First-principles data

rev-vdW-DF2//r2SCAN+rVV10 predicts that the reaction FC6H4NH2 → C6H5FN* + H* (by N-H scission, opening one of the surface's Si-O bonds) on methylated amorphous SiO2 with 2.8 Si-CH3/nm² and 1.4 OH/nm² (model of SiOCH) (1.45 nm² supercell) (remark: not checked against measurements; one patch of a glass that a learned potential made; the slab may have a lower form) has a reaction energy with the products still adsorbed, referenced to the separated reactants of -0.34 eV.

transition-state theory with Eckart tunneling on PW6B95-D3(BJ)//ωB97X-D3(BJ) gives the gas-phase insertion BBr3 + SiCl2 → BBr2SiBrCl2 (remark: the same calculation in ωB97M-V missed its lab check on rates; overstated, as the saddle lies below the reactants; may be far slower at low pressure) a log10 k at 100 °C (high-pressure limit, k in cm³ molecule⁻¹ s⁻¹) of -13.5, a log10 k at 200 °C (high-pressure limit, k in cm³ molecule⁻¹ s⁻¹) of -13.7, a log10 k at 300 °C (high-pressure limit, k in cm³ molecule⁻¹ s⁻¹) of -13.8 and a log10 k at 400 °C (high-pressure limit, k in cm³ molecule⁻¹ s⁻¹) of -13.9.

LAK on r2SCAN geometries predicts that an In atom (bonded to 5 O and 1 H; to 6 O without the defect; 2.04 Å from the defect) at an O vacancy holding one H (charge +1; as H on metal; the missing O was bonded to 3 In; nearest metals In at 1.9 Å, In at 2.2 Å, In at 2.3 Å, Ga at 2.9 Å and Ga at 3.5 Å) in InGaZnO4 (amorphous, quench rate = 3 K/ps) (remark: such values missed their lab check, which had only other elements; a learned potential made the glass) has an indium-115 quadrupolar coupling C_Q of 213 MHz.

ωB97M-V/SMD//B3LYP-D4 predicts that the third transition state in the aqueous cleavage of the Si-O bond of SiH2(OSiH3)-OSiH3 (a cluster model of hydrogen silsesquioxane) by water (3 further explicit waters, in pure water, associative path; at this point: Si-O breaks and H transfer) has a Si(central)–O(leaving) Wiberg index of 0.39, an IAO charge on the central Si atom of 1.35 e and a charge of the departing O atom in the intrinsic atomic orbital basis of -0.95 e.

r2SCAN+rVV10 predicts that an SnS-type monolayer of GeS (in a form with no polar shift, on the polar form's lattice) (remark: not checked against measurements) has an E − E_polar of 871.50 meV per 4-atom cell.

r2SCAN+rVV10 gives the reaction Si-C + H2 → Si-H + H-C of one molecule with one Si-C bond in Si28B24N54C8H10 model of amorphous SiBCN with 8 at.% hydrogen (transition state for one representative 1.96 Å Si–C bond, attacked Si coordinated by 3 N and 1 C, leaving C by 1 B and 3 Si at 80°, 108° and 134° to that bond) (remark: the glass is a bond-switching model; other bonds change too) an imaginary frequency ω_i of the unstable mode in an otherwise rigid glass of 378 cm⁻¹, a Si(attacked)–C(leaving) distance of 2.33 angstrom, a distance between the attacked Si and the attacking H of the molecule of 1.71 angstrom, a d(H_attacking–H_transferred) of 0.85 angstrom and an internuclear distance r from the migrating H to the leaving-group C of 1.55 angstrom.

PBEsol on r2SCAN+rVV10 geometries predicts that SrTiO3 (perovskite) ((001) film, -3% epitaxial strain, I4cm structure, pseudocubic cell with a ≤ b) (remark: not checked against measurements) has a mean Born effective charge Z*_aa of Sr of 2.49 e, a mean strontium dynamical effective charge along the b axis of 2.49 e, a mean Sr Born charge Z* parallel to the c axis of 2.66 e, a mean Born effective charge Z*_aa of Ti of 7.17 e, a mean titanium dynamical effective charge along the b axis of 7.17 e and a mean Ti Born charge Z* parallel to the c axis of 5.65 e.

HSE06 (partly with r2SCAN force constants) + Boltzmann transport (3- and 4-phonon and isotope scattering) predicts that monoclinic hafnium dioxide (space group #14) (spherical average) (remark: not checked against measurements; the host's anharmonic force constants fit less well than usual) has a LTC at 300 K with a 20 nm boundary MFP of 5.41 W m-1 K-1, a LTC at 300 K with a 100 nm boundary MFP of 8.46 W m-1 K-1 and a LTC at 300 K with a 1000 nm boundary MFP of 11.7 W m-1 K-1.

B2GP-PLYP-D3(BJ)//ωB97X-D3(BJ) gives gaseous ZrBr2 (name: zirconium dibromide) (remark: the singlet is spin-contaminated, so the true gap is probably about twice this) a singlet–triplet splitting ΔE_ST (singlet minus triplet, no ZPE) of 0.15 eV.

rev-vdW-DF2 predicts that an ordered monolayer of the amine C8H19N (R-NH2 → RNH2*, R = octyl) on clean monoclinic ZrO2(-111) (molecular coverage 4.51 nm⁻², 2 per periodic cell) (remark: not checked against measurements) has a ΔE_rxn per molecule (vs uncoated surface + gas, negative if favourable) of -1.55 eV and a reaction energy per unit area relative to the uncoated surface and gas-phase molecules (negative = favorable) of -7.0 eV/nm².

ωB97X-D3(BJ) gives gaseous Nb(CH3O)I4 a permanent electric dipole moment (μ) of 3.71 D.

DD-PBE0 predicts that interstitial hydrogen in amorphous gallium zinc oxide (Ga:Zn = 2:1) (mean of the values at the individual sites) (remark: a learned potential made the glass; not checked against measurements; leaves out levels buried in the valence band, so may be too shallow; some of its traps are shallow in r2SCAN, and may ionise in a larger cell) has a filled Kohn-Sham defect level relative to the conduction band minimum (charge -1, as a hydroxyl beside two trapped electrons) of -2.86 eV.